## zinc blende ZnS (F-43m), point defect Ti_Zn, charge +2, atom: Zn with 4 S at 2.30 to 2.46 Å, 3.9 Å from the defect
PBEsol ΔSCF on r2SCAN geometries results
remark: such values missed their lab check, which had only other elements
ΔEB(Zn 2p) relative to the perfect crystal: 0.80 eV

## gas-phase formation of PtH(CH₂CHCH₂) and BH₂CH₂CHCH₂ from Pt(CH₂CHCH₂)₂ and BH₃ via ligand exchange
r2SCAN-D4//ωB97X-D3(BJ) results
remark: not checked against measurements
singlet TS enthalpy at 298 K with respect to the isolated reactants (step 1 of 2): -4.0 kJ mol⁻¹